At the HSE level, Ba₅Re₃O₁₅Cl (P6₃cm) shows a formation energy of -2.38 eV atom⁻¹.

At the r²SCAN level, beta-Fe2O(PO4) (I41/amd) shows a formation energy of -2.00 eV atom⁻¹.

According to r2SCAN+rVV10, AgBr₂ (I4̄) has a formation energy of -0.21 eV atom⁻¹.

At the r²SCAN level, LiCa₉ (R3̄m) shows a formation energy of 0.04 eV atom⁻¹.

According to r2SCAN+U, Mn₅ZrSi₈O₂₄ (P4/nbm) has a formation energy of -2.85 eV atom⁻¹.

At the r2SCAN+U+rVV10 level, MnV3O(OH)10·H2O (Pc) shows a formation energy of -1.58 eV atom⁻¹.

According to r²SCAN, Ra₃BaO₄ (P6̄m2) has a formation energy of -2.57 eV atom⁻¹.

At the r²SCAN level, NaInSn₂ (C222₁) shows a formation energy of -0.21 eV atom⁻¹.

At the r2SCAN+rVV10 level, SnP2O6Cl2 (P-3) shows a formation energy of -1.99 eV atom⁻¹.

According to r²SCAN, EuTaN2 (Fd-3m) has a formation energy of -1.35 eV atom⁻¹.

According to r2SCAN+rVV10, Y2TcS4 (Cmc21) has a formation energy of -1.74 eV atom⁻¹.

According to r²SCAN, K₂MnF₆ (P3̄m1) has a formation energy of -3.01 eV atom⁻¹.

According to r²SCAN, Tl₂CdSiTe₄ (I4̄2m) has a formation energy of -0.36 eV atom⁻¹.

At the r²SCAN level, ScHfFe₄ (F4̄3m) shows a formation energy of -0.22 eV atom⁻¹.

At the r2SCANh level, Li₂Mg₃Zn₂P₄ (P4̄2m) shows a formation energy of -0.65 eV atom⁻¹.

At the PBE+U level, Pb2FeO3Cl (P2/m) shows a formation energy of -1.45 eV atom⁻¹.